1. LaSi2Zn in P21/m, No. 11: r²SCAN shortest bond length from Zn to its first coordination sphere 2.420 Å, maximum distance from Zn to its first-shell neighbors 2.532 Å